Calculated properties

## Co2 U1 Zn20 (space group Fd-3m)
r2SCAN meta-GGA results
volume: 15 A^3/atom